Calculated properties

When an isolated 1.13 nm thick (112) slab of NbAs (niobium arsenide) [I41md] (10 atomic planes, different top and bottom terminations (top: Nb), ordered array of 3.2 N adatoms per nm² on the upper surface) is calculated with r2SCAN (remark: not checked against measurements; magnetic here, unlike the bulk, perhaps spuriously), the adsorption energy per N atom (against ½ N2, negative if bound, without zero-point energy) is -1.12 eV.